We ran r²SCAN on AlF6Ni (R-3) and found that its ΔH_f is -2.86 eV atom⁻¹.